First-principles data

When a Zn atom (bonded to 5 O; 2.34 Å from the defect) at interstitial H (charge +1; as a hydroxyl; nearest metals Zn at 2.3 Å, Ga at 2.4 Å, Zn at 2.8 Å, In at 3.0 Å and Ga at 3.1 Å) in amorphous InGaZnO₄ (a-InGaZnO₄) is calculated with HSE06 on r²SCAN geometries (remark: such values missed their lab check; a learned potential made the glass; the structure isn't a minimum in HSE06; includes a lasting rearrangement of the glass), the ⁶⁷Zn NQCC (C_Q) is -12.1 MHz.

When a scandium substitutional on silicon (Sc_Si) in quartz (silicon(IV) oxide) in No. 154 (net spin moment: 2 μB for charge +1, 1 μB for charge 0, metastable defect configuration for charge +1) is calculated with HISS (remark: the same atoms are lower as another defect; such values missed their lab check), the emission FWHM at 0 K for electron capture in charge state +1 is 0.76 eV.